Simulation summary

According to the study of doping limits (r²SCAN+rVV10, against HSE06's band edges), CuCd2InS4 (I-42m, #121) has an n-type Fermi-level limit below E_C of 0.14 eV and an E_pin(p-type) − E_VBM of 0.53 eV.
At the the study of doping limits (r²SCAN, against HSE06's band edges) level, Li3SbO4 (P2/c, #13) shows an n-type Fermi-level limit below E_C of 0.53 eV.
At the the study of doping limits (r²SCAN, against HSE06's band edges) level, ZnAlPSe (R3m, #160) shows an n-type Fermi-level limit below E_C of 0.575 eV and an E_pin(p-type) − E_VBM of 0.65 eV.
According to the study of doping limits (r²SCAN, against HSE06's band edges), Sr9Sn3O2 (P-3m1, #164) has an n-type Fermi-level limit below E_C of -0.06 eV and an E_pin(p-type) − E_VBM of -0.32 eV.